Calculated properties

Formula  Space group  Case  Method  Remark  Result  experiment
K2SnHfTe2Se2  P2/m  -  DFT (PBEsol)  -  bulk modulus 33 GPa  -
Cu3GeS4  I-42m  -  r2SCAN meta-GGA  -  density 4.525 g/cm³; mean distance to the nearest neighbour 2.263 Å; lattice constant a 5.232 Å; lattice constant c 10.50 Å; mean distance from the Cu site to its 4 nearest neighbours 2.271 Å  -
CaAlGa3O7  P1  +1% uniaxial strain along [010]  DFT (PBEsol)  -  energy relative to the unstrained cell 0.320 meV/atom; uniaxial stress, positive in tension 0.870 GPa  -
LaCdSi  I41md  -  DFT (PBEsol)  -  density of states within about 0.2 eV of the Fermi level 0.653 states/eV per atom; shear modulus (Hill average) 46.84 GPa; Young's modulus (Hill average) 116.6 GPa; elastic constant C11 126.6 GPa; elastic constant C12 44.24 GPa; elastic constant C13 48.23 GPa  -
InGa2Al3As6  P3m1  -  GFN1-xTB (tight binding)  without LO-TO splitting  highest zone-center phonon frequency 357 cm⁻¹  -
MgHgBe2Te4  P3m1  on the lattice of CdHgBe2Te4  DFT (PBEsol)  -  lowest optical phonon at the zone centre (negative if imaginary) 19.57 cm⁻¹  -
TaGeSi  I4mm  -  DFT (PBEsol)  -  resistivity at 300 K 9.9 μΩ cm  TaGeSi (P6222): resistivity 60 μΩ cm (298 K)
Ga3Al4P7  I-4m2  -  r2SCAN meta-GGA  -  volume 20.4 Å³ per atom  -